DFT results

With r2SCAN, we obtain for Li₅H₄F (space group No. 166) a calculated band gap of 4.31 eV.
Calculations on Ca3AsN (space group Pnma) with r2SCAN shifted to the HSE06 gap yield a refractive index n along [100] at λ = 589 nm of 2.99, an index of refraction for b-polarized light (589 nm) of 2.98 and a refractive index n in the crystallographic c direction at λ = 589 nm of 2.98.